Compound  Symmetry  Case  Method  Result
NiAsO3  P1  -  HSE06  site magnetic moment (max.) 1.72 μB; μ_0M_s 0.00 T; energetic preference for ferromagnetism over the lowest-lying alternative ordering -6 meV per magnetic atom
PuCo2B2  I4/mmm  -  r²SCAN  B$_0$ 143 GPa
Nb$_5$Te$_4$(110) slab  I4/m, No. 87  -  r²SCAN  vacuum work function 3.85 eV
Al$_2$Ge$_2$La$_3$  Immm, No. 71  without spin polarization  r²SCAN  shear modulus 37.5 GPa; Young's modulus 93.7 GPa